We ran r2SCAN on HSE06 geometries on the point defect Oᵢ in β-Si₃N₄ (charge +1, spin 1/2, about C1 symmetry, nucleus: N with 3 Si at 1.71 to 1.75 Å, 2.7 Å from the atom with the most spin) and found that its ¹⁴N nuclear quadrupole coupling constant is -2.08 MHz and its net spin within the atom's Voronoi cell is 0.043 electrons.